First-principles data

compound; symmetry; case; experiment; method; remark; result
N3 Ta1 Zr1; Ibca; -; -; DFT-r2SCAN; -; "ρ 8.49 g/cm³; cohesive energy 7.14 eV/atom"
LiCuVO4; Imma; -; -; r2SCAN+U; -; "shear modulus μ 52 GPa; Young's modulus E 134 GPa"
H6 Mg2 Sr1; P4/mmm; -; -; DFT-r2SCAN; -; magnetic moment 0.00 μ_B/atom
Hf7 S9; Cm; -; -; r2SCAN+rVV10; -; atomic volume 18.6 Å³/atom
orthorhombic-I titanium(IV) oxide; -; -; band gap = 3.0 eV (brookite); DFT-HSE06; -; theoretical electronic band gap 3.80 eV
La1 P3 Y2; C2/m; -; -; r2SCAN+rVV10; -; "ρ 4.66 g/cm³; E_compound − E_competing phases 19 meV/atom"
Co₂P (dicobalt phosphide); Fm-3m; -; Co2P (Pnma): density = 7.55 g/cm³ (theoretical density); DFT-r2SCAN; -; "ρ 7.43 g/cm³; cohesive energy 4.73 eV/atom; Fermi-level density of states 0.445 per eV per atom"
Al1 Cu1 In1 Te4; P-3m1; -; -; r2SCAN+rVV10; -; "ρ 5.68 g/cm³; E_compound − E_competing phases 61 meV/atom; cohesive energy 3.25 eV/atom; Fermi-level density of states 0.20 per eV per atom"
In1 Sn1 V6; Amm2; spin-restricted; -; DFT-r2SCAN; -; formation energy per atom -0.04 eV/atom
Ni2Si3P; Pn-3m; -; -; DFT-r2SCAN; -; "shear modulus μ 28 GPa; Young's modulus E 79 GPa"
Cu1 Ga1 O4 Sc1; R3m; -; -; r2SCAN+U; the magnetic order is undecided; "largest local moment 0.73 μB; volume magnetization μ0M 0.15 T; energy gain of the FM state over the most stable alternative spin configuration 0.0 meV per magnetic atom"
Co3 Ni4 V1; I4/mmm; double counting: fixed, bands: r2scan, kelvin: 600; -; r2SCAN+DMFT at 600 K with a fixed double counting; -; magnetic-ion share of the DMFT DOS at the gap edge where that share is smaller (0 if gapless or if a wide band sets the gap) 0.00 %
Hf1 O5 Pd2; P2/m; -; -; DFT-r2SCAN; the magnetic order is undecided; "largest local moment 0.28 μB; volume magnetization μ0M 0.02 T; Fermi-level spin polarization magnitude 41 %; energy gain of the FM state over the most stable alternative spin configuration 0.0 meV per magnetic atom"
Fe(SCN)2; C2/m; -; -; r2SCAN+rVV10; -; formation energy per atom 0.11 eV/atom
SbAsO5; P212121; no spin; -; r2SCAN+rVV10; -; "ρ 5.33 g/cm³; cohesive energy 4.11 eV/atom"
WO₃ (tungstia); P-42₁c; (1 0 0) surface plane; -; r2SCAN+rVV10; -; surface energy per unit area 0.84 J/m^2
ScSn3Bi5; P3m1; -; -; r2SCAN+rVV10; -; atomic volume 33.6 Å³/atom
Mg5CBi2; C2/m; -; -; r2SCAN+rVV10; -; "ρ 5.49 g/cm³; E_compound − E_competing phases 38 meV/atom; cohesive energy 2.89 eV/atom"
Al1 In2; P-3; -; -; DFT-r2SCAN; -; formation energy per atom 0.04 eV/atom
Li3WO5H; P1; -; -; a learned potential, on a structure that the potential relaxed and DFT didn't; -; "MLIP-relaxed volume (no DFT relaxation) 9.33 Å³/atom; formation energy from a machine-learning potential on its own relaxed structure without DFT relaxation -2.169 eV/atom; energy relative to competing phases from a machine-learning potential, on a geometry optimized with the potential but not with DFT 51 meV/atom"
Cu1 Na4 O3; Cm; -; -; r2SCAN+U; -; theoretical direct gap Eg^dir 1.47 eV
α-V₄As₃; -; -; -; DFT-r2SCAN; -; "largest local moment 1.49 μB; volume magnetization μ0M 0.00 T; Fermi-level spin polarization magnitude 0.00 %"
Sc2 Si1 Te5; C2/m; -; -; r2SCAN+rVV10; -; magnetic moment 0.00 μ_B/atom
As1 N1 O1 Th2 (01-12); P3m1; -; -; r2SCAN+rVV10; -; surface energy per unit area 1.33 J/m^2